amorphous HfO2 with 6.7 OH per nm², tetrakis(dimethylamido)hafnium adsorbed on a full inhibitor layer of imidazole (bound by imidazole + OH* → C3H3N2* + H2O; 3.3 per nm²), 1.19 nm² cell, gas at 10 Pa / transition-state theory on HSE06-D3(BJ)//r2SCAN+rVV10 (remark: not checked against measurements; one patch of a glass that a learned potential made; with estimated vibrations) / log10 of the fractional coverage of physisorbed or chemisorbed intact molecules in equilibrium with the gas at 250 °C, not counting reactions -3.6
bare W(110), reaction C4H9S* → C4H8 + SH* at a full inhibitor layer of butanethiol (bound by BuSH → C4H9S* + ½ H2; 6.1 per nm²), 1.48 nm² cell / transition-state theory on optB88-vdW//r2SCAN+rVV10 (remark: r2SCAN+rVV10 missed its lab check on layers' densities and losses; the loss may only thin the layer; with estimated vibrations) / lg(r_net / s⁻¹) per site, competing pathways excluded, T = 150 °C -10.1 / lg(r_net / s⁻¹) per site, competing pathways excluded, T = 250 °C -5.6 / lg(r_net / s⁻¹) per site, competing pathways excluded, T = 350 °C -2.6 / lg(r_net / s⁻¹) per site, competing pathways excluded, T = 450 °C -0.4
TiN(111):NH (one NH in each N site of the next layer to grow), reaction N-H* + HfCp(NMe2)3 → N-Hf(C5H5)(NMe2)2* + HNMe2 (HfCp(NMe2)3 = (cyclopentadienyl)tris(dimethylamido)hafnium), A = 0.93 nm², P = 10 Pa / transition-state theory on r2SCAN+rVV10 (remark: this method missed its lab check on sticking probabilities; a higher saddle may lie on the way; crowded by its periodic images; the saddle covers only part of the step) / activation energy of the reaction from the adsorbed state, from the local Arrhenius slope at 250 °C 1.69 eV / log10 of the prefactor of the reaction from the adsorbed state in s⁻¹ at 250 °C 9.9 / log10 of the rate constant from the adsorbed state in s⁻¹ at 250 °C -6.3 / lg(k_rev/s⁻¹), T = 250 °C 9.8 / log10 of the reaction probability at 250 °C -17.6
methylated a-SiO2 representing SiOCH, with surface densities of 2.8 nm⁻² for Si-CH3 and 1.4 nm⁻² for OH, reaction O-[C3H9Si]* + AlHMe2 → O-AlHMe* + [C3H9Si]Me (AlHMe2 = hydridodimethylaluminium) at a full inhibitor layer of (dimethylamino)trimethylsilane (bound by SiMe3(NMe2) + H* → SiC3H9* + C2H7N; 0.7 per nm²), A = 1.45 nm², P = 10 Pa / transition-state theory on r2SCAN+rVV10 (remark: not checked against measurements; one patch of a glass that a learned potential made; the slab may have a lower form; with estimated vibrations) / lg(r_net / s⁻¹) per site, competing pathways excluded, T = 150 °C -8.8 / lg(r_net / s⁻¹) per site, competing pathways excluded, T = 250 °C -7.6 / lg(r_net / s⁻¹) per site, competing pathways excluded, T = 350 °C -6.8